r2SCAN + spin-orbit coupling predicts that Rb₂AgCuCl₄ (space group Fddd, orthorhombic) has a valence spin splitting of 0.00 meV, a valence spin splitting coefficient α of 0.00 eV Å, a conduction spin splitting of 0.00 meV and a conduction spin splitting coefficient α of 0.00 eV Å.
r2SCAN gives Ti₃Co₂Ir (space group P4/mmm, tetragonal) a wavelength (dip in reflectance) of 720 nm and a reflectance (dip in reflectance) of 47 %.
r2SCAN predicts that Hf₂Pd₄Cu₃ (space group C2/m, monoclinic) has a field gradient Vzz (Hf) of 8.47 ×10²¹ V/m², a field gradient's asymmetry (Hf) of 0.30, a quadrupole coupling size (Hf) of 690 MHz and a highest NQR line (Hf) of 147 MHz.
r2SCAN+rVV10 gives C₁₆H₁₂FNO₂S (space group P1̄, triclinic) a formation energy of -0.13 eV per atom.
r2SCAN+rVV10 gives LiBaScBr₆ (space group P3̄1c, trigonal) a mean Bader charge (Li) of 0.91 e, a mean Bader charge (Ba) of 1.60 e, a mean Bader charge (Sc) of 1.94 e and a mean Bader charge (Br) of -0.74 e.
r2SCAN predicts that ordered La₃In₀.₇₅Al₀.₂₅ (space group P4/mmm, tetragonal) has a formation energy of -0.34 eV per atom.
r2SCAN predicts that NbRuPt (space group Cmcm, orthorhombic) has a states at the Fermi level of 0.89 per eV per atom.
r2SCAN predicts that Hf3Nb2B6 (space group Cmmm) has a states at the Fermi level of 0.25 per eV per atom.
r2SCAN gives CrRh₂Pt (space group P4/mmm, tetragonal) a formation energy of -0.24 eV per atom.
r2SCAN predicts that Y₂RhAs (space group Amm2, orthorhombic) has a shear modulus of 48.1 GPa, a Young's modulus of 124 GPa, a Poisson ratio of 0.29, a density of 6.74 g/cm³, a hydrostatic bulk modulus of 99.3 GPa and a universal anisotropy index of 0.33.
r2SCAN+rVV10 shifted to the HSE06 gap predicts that Rb₂NaBiBr₆ (space group P2₁/c, monoclinic) has a refractive index at long wavelengths of 1.92, an electronic permittivity of 3.68, a refractive index at 589 nm of 1.99, a birefringence at long wavelengths of 0.009, a birefringence at 589 nm of 0.009 and a Abbe number of 16.
r2SCAN gives LaRhAsO (space group P4/nmm) a site moments (Rh) of 0.24 μB.
r2SCAN+rVV10 predicts that Y₁₀IrSb₅ (space group Pmc2₁, orthorhombic) has a volume of 27.5 Å³ per atom.
r2SCAN predicts that Hf₄InSn (space group Cmmm, orthorhombic) has a formation energy of -0.23 eV per atom.
r2SCAN predicts that PdSnF6 (space group P-31c) has a magnetic moment of 0.00 μB per atom.
r2SCAN predicts that Zr₅Mn₄Zn (space group P4/mmm, tetragonal) has a shear modulus of 49.8 GPa, a Young's modulus of 126 GPa, a Poisson ratio of 0.26, a density of 6.53 g/cm³, a hydrostatic bulk modulus of 89.0 GPa and a universal anisotropy index of 0.84.